Compound & Symmetry & Method & Remark & Result \\
\hline
trigonal Ti₆ON₂ & P-31m & r²SCAN & - & volume 12.3 Å³ per atom \\
tetragonal Sc-Sn compound ScSn₂ & I4₁/amd & r²SCAN & - & density 6.64 g/cm³; energy above competing phases -10 meV/atom; cohesive energy 3.99 eV/atom; states at Fermi level 0.47 per eV per atom \\
orthorhombic ordered TiGe₀.₅Si₁.₅ & Pmmn & r²SCAN & - & density 4.77 g/cm³; energy above competing phases 38 meV/atom; cohesive energy 5.04 eV/atom; states at Fermi level 0.22 per eV per atom \\
monoclinic RbNaMg₃O₄ (rubidium sodium magnesium oxide) & Cm & r²SCAN & - & bulk modulus 84 GPa \\
MgCd & Pm-3m & r2SCAN+rVV10 & - & net magnetic moment 0.00 μB per atom \\
monoclinic BiSbTe₃ & P2₁/m & r2SCAN+rVV10 & - & formation energy -0.20 eV per atom \\
rhombohedral CoSnB₂O₆ & R-3 & Boltzmann equation in r2SCAN+U & without scattering by spins & ratio of the best direction's lattice thermal conductivity to the worst's at 300 K by the Boltzmann equation in r2SCAN+U 1.31; lattice thermal conductivity in its worst direction at 300 K by the Boltzmann equation in r2SCAN+U 12.53 W/(m K); mean lattice thermal conductivity in r2SCAN+U at 300 K 15.1 W/(m K) \\
orthorhombic Fe₅B₂ (iron boride) & Cmmm & Meep, on r2SCAN+rVV10 & - & wire-grid extinction ratio at 365 nm 29.9 dB; wire-grid transmittance at 365 nm 66 % \\
tetragonal MgCu₂SiTe₄ & I-42m & an optimally tuned hybrid (PBE-based) & - & tuned share of exact exchange at short range 34.5 %; spread of the Wannier function that it's tuned on 3.05 Å² \\
rhombohedral BiInS₂ (bismuth indium sulfide) & R-3m & r2SCAN+rVV10 & - & bulk modulus 42 GPa \\
B2AsP & I-42d & HSE06+D3 & - & formation energy -0.34 eV per atom \\
rhombohedral Zr₅C₄O & R-3m & r²SCAN & - & density 6.67 g/cm³; energy above competing phases 49 meV/atom; cohesive energy 7.57 eV/atom; states at Fermi level 0.30 per eV per atom \\
wolframite-type TaScO₄ & - & MPB, on r2SCAN+rVV10 with the gap of HSE06 & - & least pitch of two waveguides at 450 nm 694 nm \\
orthorhombic Zr-Tc-Au compound Zr₆Tc₅Au & Immm & r²SCAN & - & shear modulus 73 GPa; Young's modulus 191 GPa \\
monoclinic RbAgHfTe₃ (rubidium silver hafnium telluride) & P2₁/m & Boltzmann equation in r2SCAN+rVV10 & - & share of the lattice thermal conductivity that is tunnelling between modes at 300 K by the Boltzmann equation in r2SCAN 10.15 %; ratio of the best direction's lattice thermal conductivity to the worst's at 300 K by the Boltzmann equation in r2SCAN 3.40; lattice thermal conductivity in its worst direction at 300 K by the Boltzmann equation in r2SCAN 0.48 W/(m K); mean width of the phonons, as a share of their frequency, at 300 K by the Boltzmann equation in r2SCAN 3.78 %; mean lattice thermal conductivity at 300 K by the Boltzmann equation in r2SCAN 1.06 W/(m K) \\
tetragonal Mg-Ag compound Mg₃Ag₂ & I4/mmm & r²SCAN & - & phonon-limited resistivity at 300 K along the best direction 4.25 μΩ cm \\